Computed values

- orthorhombic K2AgVS4 (Fddd), n-type carriers: r2SCAN + spin-orbit coupling (remark: The undoped crystal's own electrons and holes change the coefficient by 10 μV/K or more up to 10¹⁸ per cm³ at 900 K, and the second set's often at heavier doping and lower temperature too. Those values hang on the gap, and on giving electrons and holes the same relaxation time. r2SCAN usually makes a gap too narrow. HSE06 gives these bands a gap of 2.32 eV; The electrons are so heavy that they may hop rather than move in bands, which the calculation assumes) peak τ-scaled power factor σS²/τ at 900 K 15 ×10¹⁰ W/(m K² s)
- cubic CsNa4Hg3F12 (Im-3): r2SCAN ηQ(Hg) 0.05, Hg quadrupolar coupling magnitude 415 MHz, highest-frequency Hg NQR line 207 MHz
- rhombohedral Ta2Mn3Os (R-3m), recoil-free γ-ray resonance absorption by osmium-189: r2SCAN electric quadrupole interaction parameter eQV_zz for osmium -0.28 mm/s
- orthorhombic-II HfO2, vanadium-on-Hf substitution: r2SCAN with HSE06 band edges E(+/0) - E_VBM 1.67 eV, E_CBM - E(+/0) 3.31 eV, E(0/-) - E_VBM 2.34 eV, E_CBM - E(0/-) 2.64 eV, E(-/2-) - E_VBM 4.33 eV, E_CBM - E(-/2-) 0.65 eV